First-principles data

Formula	System	Method	Remark	Result
($\bar{1}$11)-oriented monoclinic ZrO$_2$ after surface hydroxylation (4.5 × 10¹⁴ OH/cm² in bridging sites)	surface O atom (bonded to H and Zr, and to Hf of the adsorbate; 0.2 Å above the adsorbate-free surface's top heavy atom) beside intact adsorbed Hf(NMe2)4, coverage 0.75 × 10¹⁴ cm⁻²	r2SCAN on r2SCAN+rVV10 geometries	a bond of the surface opens	Bader charge of O (ground state) -1.31 e; Bader charge of O (with the core hole, counting its charge) -0.83 e
α-cristobalite SiO$_2$(101) slab with 4.9 single Si–OH groups per square nanometer of surface	reaction Al-O-H* + SiH(NMe2)3 → Al-O-SiH(NMe2)2* + HNMe2 (next cycle's ligand exchange; following O-H* + AlMe3 → O-AlMe2* + CH4 and then O-AlMe2* + H2O → O-AlMe(OH)* + CH4 and then O-AlMe(OH)* + H2O → O-Al(OH)2* + CH4; the grafted Al is bonded to one O and one OH of the surface), lateral cell size 1.63 nm²	HSE06-D3(BJ)//r2SCAN+rVV10	r2SCAN+rVV10 missed its lab check on barriers; the saddle covers only part of the step; the starting surface has a lower form	activation barrier (from the adsorbed state) 0.91 eV; transition-state energy (relative to the separated reactants) -0.21 eV; reverse barrier (from the adsorbed products) 1.15 eV; overall barrier (largest rise from any state to a later one, desorption included) 0.91 eV
amorphous Si3N4 with 4.3 F and 4.3 NH per nm²	band of the N-H stretch of NH bonded to two Si (2 modes per cell), A$_{cell}$ = 1.2 nm²	rev-vdW-DF2	such values missed their lab check in r2SCAN+rVV10; one small patch, and a learned potential made the glass	harmonic wavenumber (intensity-weighted mean) 3468 cm-1
w-AlN	Zr–vacancy complex ($\mathrm{Zr_{Al}}$–$\mathrm{V_{N}}$), charge 0, spin 1, about Cs symmetry, nucleus: Al with 4 N at 1.87 to 1.90 Å, 5.31 Å from the atom with the most spin, mean of 2 alike	r2SCAN on HSE06 geometries	-	quadrupole coupling eQVzz/h of ²⁷Al 1.84 MHz; net spin on the atom (in its Voronoi cell) 0.007 electrons